We ran MACE-MPA-0 (machine-learned potential) on Cu4GaAl7 (R3m, no. 160) and found that its softest optical mode frequency at q = 0 (negative if unstable) is 64.73 cm⁻¹.